Calculated properties

With ωB97M-V//ωB97X-D3(BJ), we obtain for the gas-phase dissociation nBuSH⁻ (in loosely held pieces) → CH2CH2SH⁻ (as loosely held pieces) + C2H5 (parent molecule: 1-butanethiol) (remark: not checked against measurements; the ion is at best metastable) a reaction energy for dissociation at 0 K of 1.03 eV.
Calculations on the gas-phase dissociation IrCp(CO)(NCMe)⁺ → IrCp(CO)⁺ + MeCN (NCMe: acetonitrile) with ωB97M-V//ωB97X-D3(BJ) (remark: not checked against measurements) yield a reaction energy for dissociation at 0 K of 2.51 eV.
With ωB97M-V//ωB97X-D3(BJ), we obtain for gas-phase fragmentation of the ZrCl₃(NSi₂H₆)⁻ anion to ZrCl₃⁻ and neutral NSi₂H₆ (remark: not checked against measurements; a ground state's spin is unsure) a reaction energy for dissociation at 0 K of 4.63 eV.
With ωB97M-V//ωB97X-D3(BJ), we obtain for the gas-phase dissociation SiMe2(SiH3)⁺ → SiMe(SiH3)⁺ + CH3 (remark: not checked against measurements) a reaction energy for dissociation at 0 K of 4.03 eV.
With ωB97M-V//ωB97X-D3(BJ), we obtain for the gas-phase dissociation GeH3(iPr)⁺ → GeH2(iPr)⁺ + H (remark: not checked against measurements) a reaction energy for dissociation at 0 K of 1.63 eV.
Calculations on the gas-phase dissociation MoMeCl5⁺ (rearranged) → MoMeCl4 + Cl⁺ with ωB97M-V//ωB97X-D3(BJ) (remark: not checked against measurements) yield a reaction energy for dissociation at 0 K of 7.41 eV.
Calculations on the gas-phase dissociation EtCOMe⁺ → CH3CO⁺ + C2H5 (parent molecule: 2-butanone) with ωB97M-V//ωB97X-D3(BJ) (remark: not checked against measurements) yield a reaction energy for dissociation at 0 K of 1.06 eV.
With ωB97M-V//ωB97X-D3(BJ), we obtain for the gas-phase dissociation SiCpCl3⁻ → SiCpCl2⁻ + Cl (remark: not checked against measurements) a reaction energy for dissociation at 0 K of 2.48 eV.
Calculations on the gas-phase dissociation Ga(allyl)3⁺ → Ga(allyl)2⁺ + allyl with ωB97M-V//ωB97X-D3(BJ) (remark: not checked against measurements) yield a reaction energy for dissociation at 0 K of 0.83 eV.
With ωB97M-V//ωB97X-D3(BJ), we obtain for the gas-phase dissociation ZnCpCl⁺ (rearranged) → ZnCl⁺ + Cp (remark: not checked against measurements) a reaction energy for dissociation at 0 K of 3.24 eV.
With ωB97M-V//ωB97X-D3(BJ), we obtain for bond cleavage in gaseous BF₂Br⁻ yielding BFBr⁻ and a neutral F atom (remark: not checked against measurements; the ion is at best metastable) a reaction energy for dissociation at 0 K of 5.44 eV.
With ωB97M-V//ωB97X-D3(BJ), we obtain for the gas-phase dissociation BMe2(NH3)⁻ (in loosely held pieces) → BMe(NH3) + CH3⁻ (remark: not checked against measurements; the ion is at best metastable; a dipole-bound anion wouldn't show in this basis) a reaction energy for dissociation at 0 K of 3.13 eV.
With ωB97M-V//ωB97X-D3(BJ), we obtain for the gas-phase dissociation CuCl(NH2)⁺ (rearranged) → CuCl⁺ + NH2 (remark: not checked against measurements; the double hybrid and the other functionals disagree) a reaction energy for dissociation at 0 K of 3.28 eV.
With ωB97M-V//ωB97X-D3(BJ), we obtain for the reaction SiF₃Br⁺(g) → SiF₂Br⁺(g) + F(g) (remark: not checked against measurements) a reaction energy for dissociation at 0 K of 3.66 eV.
With ωB97M-V//ωB97X-D3(BJ), we obtain for the dissociation of gaseous WF₃(NH₂)⁺ into WF₂(NH₂) and F⁺ (remark: not checked against measurements; a ground state's spin is unsure) a reaction energy for dissociation at 0 K of 14.80 eV.
With ωB97M-V//ωB97X-D3(BJ), we obtain for the gas-phase dissociation BCl2(OiPr)⁻ → BCl2⁻ + OiPr (remark: not checked against measurements; the ion is at best metastable; a dipole-bound anion wouldn't show in this basis) a reaction energy for dissociation at 0 K of 4.14 eV.
With ωB97M-V//ωB97X-D3(BJ), we obtain for the gas-phase dissociation ZrF3(NH2)⁺ → ZrF2(NH2)⁺ + F (remark: not checked against measurements) a reaction energy for dissociation at 0 K of 3.91 eV.
Calculations on the gas-phase dissociation AlH(OiPr)⁻ → AlH⁻ + OiPr with ωB97M-V//ωB97X-D3(BJ) (remark: not checked against measurements) yield a reaction energy for dissociation at 0 K of 4.51 eV.
Calculations on the gas-phase dissociation SiCl2(NCMe)⁺ → SiCl2 + MeCN⁺ (NCMe: acetonitrile) with ωB97M-V//ωB97X-D3(BJ) (remark: not checked against measurements) yield a reaction energy for dissociation at 0 K of 4.79 eV.
Calculations on bond cleavage in gaseous SiFBr₂I⁻ yielding SiBr₂I⁻ and a neutral F atom with ωB97M-V//ωB97X-D3(BJ) (remark: not checked against measurements) yield a reaction energy for dissociation at 0 K of 4.40 eV.
With ωB97M-V//ωB97X-D3(BJ), we obtain for the gas-phase dissociation InO2⁺ → InO⁺ (as loosely held pieces) + O (remark: not checked against measurements; a ground state's spin is unsure; spin-contaminated) a reaction energy for dissociation at 0 K of 1.70 eV.
Calculations on the neutral loss of I from rearranged gaseous BFI₂⁺ yielding the fragment ion BFI⁺ with ωB97M-V//ωB97X-D3(BJ) (remark: not checked against measurements) yield a reaction energy for dissociation at 0 K of 1.12 eV.
With ωB97M-V//ωB97X-D3(BJ), we obtain for the reaction GeFBr₂⁺(g) → GeBr₂⁺(g) + F(g) (remark: not checked against measurements) a reaction energy for dissociation at 0 K of 4.31 eV.
With ωB97M-V//ωB97X-D3(BJ), we obtain for the gas-phase dissociation Ga(acac)⁻ → Ga⁻ + acac (acac: acetylacetonato) (remark: not checked against measurements; an atom's spin-orbit lowering may be too small) a reaction energy for dissociation at 0 K of 4.29 eV.
With ωB97M-V//ωB97X-D3(BJ), we obtain for the gas-phase dissociation Ru(allyl)I(CO)⁻ → Ru(allyl)(CO)⁻ + I (remark: not checked against measurements; a ground state's spin is unsure) a reaction energy for dissociation at 0 K of 3.87 eV.
Calculations on the gas-phase dissociation AcOtBu⁻ (in loosely held pieces) → (CH3)3COCO⁻ + CH3 (parent molecule: tert-butyl acetate) with ωB97M-V//ωB97X-D3(BJ) (remark: not checked against measurements; the ion is at best metastable) yield a reaction energy for dissociation at 0 K of 2.43 eV.
With ωB97M-V//ωB97X-D3(BJ), we obtain for the gas-phase dissociation GeCl3(OH)⁺ → GeCl3⁺ + OH (remark: not checked against measurements) a reaction energy for dissociation at 0 K of 1.38 eV.
With ωB97M-V//ωB97X-D3(BJ), we obtain for the gas-phase dissociation HfCl3(NEtMe)⁻ → HfCl2(NEtMe)⁻ + Cl (remark: not checked against measurements) a reaction energy for dissociation at 0 K of 5.11 eV.
With ωB97M-V//ωB97X-D3(BJ), we obtain for bond cleavage in gaseous IrCl₂Br⁻ yielding IrClBr⁻ and a neutral Cl atom (remark: not checked against measurements; a ground state's spin is unsure) a reaction energy for dissociation at 0 K of 2.84 eV.
Calculations on the gas-phase dissociation CH2FI⁻ (in loosely held pieces) → CH2I⁻ + F with ωB97M-V//ωB97X-D3(BJ) (remark: not checked against measurements) yield a reaction energy for dissociation at 0 K of 4.50 eV.
With ωB97M-V//ωB97X-D3(BJ), we obtain for the gas-phase dissociation AlH(iBu)⁻ → AlH⁻ + iBu (remark: not checked against measurements) a reaction energy for dissociation at 0 K of 2.70 eV.
With ωB97M-V//ωB97X-D3(BJ), we obtain for cleavage of free MnBr(CO)₄⁺ into MnBr(CO)₃ and CO with the charge remaining on MnBr(CO)₃ (remark: not checked against measurements; far from the other functionals) a reaction energy for dissociation at 0 K of 0.38 eV.